We ran r2SCAN with HSE06 band edges on the In2AsP(110)/IrGe interface (remark: this method failed a lab check: a barrier's change between two contacts on one III–V crystal; this method failed a lab check: a barrier's change between two nitrides or other such compounds on Si or Ge) and found that its electron barrier is -0.0344 eV and its hole barrier is 0.785 eV.
When the Ge(111)/In interface is calculated with r2SCAN with HSE06 band edges, the electron barrier is 0.715 eV and the hole barrier is -0.0625 eV. Measurements on In on Ge find a Schottky barrier for electrons of 0.64 eV (300 K, n-type).
When the amorphous Al0.9Si0.1O0.34N0.8/4H-SiC interface is calculated with r2SCAN with hybrid band edges (remark: a learned potential made the glass; this method failed a lab check: barrier for electrons), the electron barrier is 0.412 eV.
When the CdS(10-10)/Mo interface is calculated with r2SCAN with HSE06 band edges (remark: this method failed a lab check: a barrier's change between two contacts on one III–V crystal; this method failed a lab check: a barrier's change between two nitrides or other such compounds on Si or Ge), the electron barrier is 0.0265 eV and the hole barrier is 2.14 eV.
When Fe(111) on Si(111) is calculated with r2SCAN+rVV10 with HSE06 band edges (remark: this method failed a lab check: a barrier's change between two metals on one substrate), the electron barrier is 0.230 eV and the hole barrier is 0.885 eV. Experimentally, Fe on Si has a Schottky barrier for electrons of 0.63 eV (single crystal, (111) face, zero-bias barrier, vacuum-cleaved surface, J/V and photoelectric).
We ran r2SCAN+rVV10 with HSE06 band edges on P6/mmm LaGa2(10-11) on F-43m BN(110) (remark: this method failed a lab check: a barrier's change between two metals on one substrate) and found that its electron barrier is 2.29 eV and its hole barrier is 3.50 eV.
We ran r2SCAN+rVV10 with HSE06 band edges on Ag(100) on monoclinic Al2O3(100) (remark: this method failed a lab check: a barrier's change between two metals on one substrate) and found that its electron barrier is 1.95 eV and its hole barrier is 4.69 eV. As measured, Ag on Al2O3 has a Schottky barrier for electrons of 2.71 eV (film, 77 K, 2.5 nm thermally grown AlOx tunnel barrier, Fowler-Nordheim tunnelling onset).
We ran r2SCAN+rVV10 with HSE06 band edges on PtGe2(010) on KBr(100) (remark: this method failed a lab check: a barrier's change between two metals on one substrate) and found that its electron barrier is 2.70 eV and its hole barrier is 2.82 eV.
We ran r2SCAN+rVV10 with HSE06 band edges on Nb3Sn(111) on t-ZrO2(101) (remark: this method failed a lab check: a barrier's change between two metals on one substrate) and found that its electron barrier is 1.57 eV and its hole barrier is 4.12 eV.
When Al(111) on CdF2(111) is calculated with r2SCAN+rVV10 with HSE06 band edges (remark: this method failed a lab check: a barrier's change between two metals on one substrate), the electron barrier is 0.102 eV and the hole barrier is 5.12 eV.
When Nb5N6(10-10) on SrSe(100), coincidence cell 2 is calculated with r2SCAN+rVV10 with HSE06 band edges (remark: this method failed a lab check: a barrier's change between two metals on one substrate), the electron barrier is 0.373 eV and the hole barrier is 2.57 eV.
When Al(111) on ScPO4(110) is calculated with r2SCAN+rVV10 with HSE06 band edges (remark: this method failed a lab check: a barrier's change between two metals on one substrate), the electron barrier is 1.41 eV and the hole barrier is 5.29 eV.
When Pm-3m AuZn(110) on P63/mmc BN(0001), fit 2 is calculated with r2SCAN+rVV10 with HSE06 band edges (remark: this method failed a lab check: a barrier's change between two metals on one substrate), the electron barrier is 3.16 eV and the hole barrier is 2.36 eV.
When PtAl(100) on K2Te(111) is calculated with r2SCAN+rVV10 with HSE06 band edges (remark: this method failed a lab check: a barrier's change between two metals on one substrate), the electron barrier is 0.700 eV and the hole barrier is 2.08 eV.
We ran r2SCAN+rVV10 with HSE06 band edges on a Ta(111) contact to 1L-MoTe2 (remark: this method failed a lab check: a barrier's change between two contacts, against spectra) and found that its electron barrier is 0.652 eV and its hole barrier is 0.724 eV.
When Fm-3m Au(111) on F-43m ZnS(110), fit 2 is calculated with r2SCAN+rVV10 with HSE06 band edges (remark: this method failed a lab check: a barrier's change between two metals on one substrate), the electron barrier is 1.75 eV and the hole barrier is 1.65 eV. When Au on ZnS (β) is measured, the Schottky barrier for electrons is 2.1 eV (n-type).
We ran r2SCAN+rVV10 with HSE06 band edges on hexagonal NbN(10-10) on LiH(100), coincidence cell 2 (remark: this method failed a lab check: a barrier's change between two metals on one substrate) and found that its electron barrier is 3.52 eV and its hole barrier is 0.442 eV.
When Sc on ZnS(110) is calculated with r2SCAN with HSE06 band edges (remark: this method failed a lab check: a barrier's change between two contacts on one III–V crystal; this method failed a lab check: a barrier's change between two nitrides or other such compounds on Si or Ge), the electron barrier is 0.940 eV and the hole barrier is 2.42 eV.
When TiN(001) on Sr-ended SrZrO3(010) (orthorhombic perovskite structure) is calculated with r2SCAN+rVV10 with HSE06 band edges, the electron barrier is 0.574 eV.
We ran r2SCAN+rVV10 with HSE06 band edges on TiRu(100) on SnO2(100), coincidence cell 2 (remark: this method failed a lab check: a barrier's change between two metals on one substrate) and found that its electron barrier is -0.483 eV and its hole barrier is 3.34 eV.
When TiSi2(010) [Cmcm] on ZnSiAs2(100) is calculated with r2SCAN+rVV10 with HSE06 band edges (remark: this method failed a lab check: a barrier's change between two metals on one substrate), the electron barrier is 1.17 eV and the hole barrier is 0.526 eV.
We ran r2SCAN+rVV10 with HSE06 band edges on hexagonal NbN(10-10) on SrAl4O7(100) (remark: this method failed a lab check: a barrier's change between two metals on one substrate) and found that its electron barrier is 2.22 eV and its hole barrier is 3.37 eV.
When Fm-3m Au(100) on P4/nmm SnO(001) is calculated with r2SCAN+rVV10 with HSE06 band edges (remark: this method failed a lab check: a barrier's change between two metals on one substrate), the electron barrier is -0.233 eV and the hole barrier is 0.475 eV.
When the Ga2AsSb(001)/RhSi interface is calculated with r2SCAN with HSE06 band edges (remark: this method failed a lab check: a barrier's change between two contacts on one III–V crystal; this method failed a lab check: a barrier's change between two nitrides or other such compounds on Si or Ge), the electron barrier is 0.251 eV and the hole barrier is 0.161 eV.